Computed values

SiO2(101) surface in the α-cristobalite phase with a silanol number of 4.9 OH/nm² (single silanols), etch step (*O)Si(OH)3 + H3PO4(g) → *OH + Si(OH)3(OPO(OH)2)(g) (H3PO4 breaking the last Si-O back bond; once the site has reacted with 2 H2O), lateral cell size: 1.63 nm² | rev-vdW-DF2//r2SCAN+rVV10 (remark: not checked against measurements) | E_ads of the reactant (negative if bound) -1.27 eV | ΔE (separated reactants → separated products) 0.51 eV | ΔE_rxn (separated reactants → separated products, best site found) 0.34 eV
NbCl* + H* → Nb* + HCl* step on the Si-terminated (10-12) facet of NbSi2 | r2SCAN+rVV10//rev-vdW-DF2 (remark: this method puts whole depositions too far uphill; the surface itself rearranges) | reaction energy with each species adsorbed separately 2.44 eV
an interstitial O2 molecule in amorphous In-Ga-Zn oxide (In:Ga:Zn = 2:1:2), at a site beside a void where it rests at charge 0 as a triplet O2 molecule, with O bonded to Zn at 2.45 Å, and O bonded to no metal, Fermi level at the conduction band minimum, against O2 gas | HISS (remark: a learned potential made the glass; not checked against measurements, and a related check on crystals missed; without dispersion; one site in one model; includes a lasting rearrangement of the glass) | E_form, charge state 0 1.51 eV
yttrium-doped Hf0.5Zr0.5O2, monoclinic P21/c polymorph, 6.25% cation-site substitution, 1.56% of O sites vacant as compensation, film constrained in plane to the (001) net of the polar phase, biaxially strained by -3%, own lowest-energy orientation, alloy modeled by one Hf15Zr15Y2O63 SQS | r2SCAN+rVV10 (remark: not checked against measurements) | smallest pseudocubic lattice constant 4.903 Å | b_pc (a_pc ≤ b_pc ≤ c_pc) 5.104 Å | longest pseudocubic lattice constant 5.430 Å
elementary step CH3C(O)CHC(CH2)O* + O* → CH2C(O)CHC(CH2)O* + OH* on Ru(10-15) | optB88-vdW//rev-vdW-DF2 (remark: the same calculation in rev-vdW-DF2 missed its lab check) | activation barrier with respect to the separately adsorbed reactants 1.46 eV
Cu(111) bearing 1.1 terrace Br per nm², etch step *Cu + *Br → CuBr(g) (the Cu is an adatom, and takes Br from the terrace), in-plane supercell area: 0.88 nm2 | transition-state theory on RPBE//r2SCAN+rVV10 (remark: not checked against measurements; the products lie above the transition state) | log10 of the rate constant for crossing the barrier (in s⁻¹) at 25 °C 10.8 | log10 of the rate constant for crossing the barrier (in s⁻¹) at 250 °C 11.5 | log10 of the rate constant for crossing the barrier (in s⁻¹) at 600 °C 11.8
amorphous Al2O3 between TiN(001) electrodes with 5.2 more O per nm², N atom (bonded to 6 Ti at 1.97 to 2.55 Å; 2.2 Å from the defect's centre; 1.9 Å into the electrode from the electrode's outer plane) at interstitial O (3.2 Å into the electrode from the electrode's outer plane) in a stack | PBEsol ΔSCF on r2SCAN geometries (remark: atoms' shifts narrowly missed their lab check; one small model of the interface; the stack has a lower, rebuilt form) | N 1s BE shift vs. the same atom without the defect -0.64 eV | initial-state N 1s binding energy shift relative to the same atom in the defect-free structure -0.45 eV | final-state relaxation contribution to the N 1s BE shift vs. the same atom with no defect -0.19 eV
amorphous InGaZnO4 of low density (4.75 g/cm³), Ga atom (bonded to 4 O; 2.45 Å from the defect) at an O vacancy holding two H (charge +2; as one H on metal and a hydroxyl; the missing O was bonded to 2 In and 1 Ga; nearest metals Ga at 1.7 Å, In at 2.0 Å, In at 2.4 Å, Ga at 3.3 Å and Zn at 3.8 Å) | HSE06 on r2SCAN geometries (remark: such values missed their lab check; a learned potential made the glass) | ⁷¹Ga C_Q 14.9 MHz
hydroxylated α-Al2O3(0001) surface with 15.3 bridging OH groups per nm², C atom (in C6H17HfN2O; bonded to 3 H and C; one of 2 alike) of the adsorbed product of the step O-Hf(NEtMe)3* + H2O → O-Hf(NEtMe)2(OH)* + HNEtMe (earlier: Hf(NEtMe)4 binds at O-H and loses NEtMe as HNEtMe), surface coverage 0.73 nm⁻² | r2SCAN+rVV10 (remark: the product may have lower forms) | interatomic distance between bonded C and H atoms 1.09 Å | d_C-C 1.53 Å | height above the topmost non-hydrogen atom of the adsorbate-free surface 3.2 Å
aqueous half-reaction [MoO2(OH)(H2O)3]⁺ + e⁻ ⇌ [MoO(OH)3(H2O)] + H2O | PBE0-D3(BJ)/SMD//B3LYP-D4 with 12 explicit outer waters (remark: the method's mean absolute error on like measurements is 0.19 V) | standard reduction potential E° versus the standard hydrogen electrode 0.19 V
the gas-phase dissociative ionization e⁻ + TiCl(OH)2 → Ti(OH)2 + Cl⁺ + 2 e⁻ | CCSD(T)//ωB97X-D3(BJ) (remark: not checked against measurements) | E_th (thermochemical, 0 K) 17.83 eV
Mg/Hf co-substituted wurtzite AlN with cation-site fractions of 16.7% Mg and 16.7% Hf, (0001) film, 0% biaxial strain, one Al32Mg8Hf8N48 SQS | r2SCAN+rVV10 | cell volume normalized per cation site 22.82 Å³ | ratio of the c to the a lattice parameter 1.555 | average internal parameter u 0.3898 | average biaxial film stress σ_f (compressive negative) 0.0 GPa